DFT results

With GGA-PBEsol, we obtain for Ru_Ni in wolframite-type nickel tungsten oxide (1 in 4) (remark: not the ground state) a total spin moment per cell of 6 μ_B and a largest single-site spin moment (m_max) of 1.454 μ_B.

With GGA-PBEsol, we obtain for Cd_Ga in perovskite YGaO3 (1 in 8) a total spin moment per cell of 1 μ_B and a largest single-site spin moment (m_max) of 0.174 μ_B.

Calculations on Bi_Zr in ordered Hf0.75Zr0.25O2 (I-42m) (1 in 5) with HLE16 yield a total spin moment per cell of 0.998 μ_B and a largest single-site spin moment (m_max) of 0.159 μ_B.

Calculations on V_O (q = 0) (site 2 of 3) in Mn4SnO8 (C2/m) (26-atom cell) with LAK (remark: not the ground state) yield a total spin moment per cell of 34 μ_B and a largest single-site spin moment (m_max) of 4.511 μ_B.